Calculated properties

Task: estimate the r²SCAN+rVV10 result for RuCp2 adsorbed on fluorinated α-Al2O3(0001), with 15.3 bridging F per nm² (non-dissociative adsorption, θ = 0.73 nm⁻²).
Answer: shortest nonbonded H···F distance between adsorbate H and surface F 2.55 Å

Q: What does r²SCAN+rVV10 give for W(NtBu)2(NMe2)2 adsorbed on β-Si3N4(0001) with 6.0 F and 6.0 NH per nm² (non-dissociative adsorption, θ = 0.67 nm⁻²)?
A: The shortest nonbonded H···F distance between adsorbate H and surface F is 2.42 Å.

Task: estimate the r²SCAN+rVV10 result for HBr on the (101) surface of α-cristobalite SiO2 carrying 4.9 F atoms per nm² (non-dissociative adsorption, θ = 0.61 nm⁻²).
Answer: shortest nonbonded H···F distance between adsorbate H and surface F 2.43 Å and largest change in d(Br–H) from the free to the adsorbed molecule 0.003 Å